First-principles data

Crystal & Symmetry & Functional & Magnetic moment per atom [μB/atom] \\
\hline
Pd2CuBe & P4/mmm & r²SCAN & 0.00 \\
Sc$_3$BiTe$_2$ & No. 166 & r²SCAN & 0.00 \\
Ga$_2$ScTe$_4$ & No. 166 & r2SCAN+rVV10 & 0.00 \\
MgAl2Te4 & I-4 & r2SCAN+rVV10 & 0.00 \\